zinc-blende GaP [F-43m], Si(Ga)-Zn(Ga), charge 0, Cs symmetry, local vibrational mode: the 3rd highest of 3 | r2SCAN | isotope shift of the harmonic wavenumber (³⁰Si in place of ²⁸Si at the defect's Si) -8.1 cm-1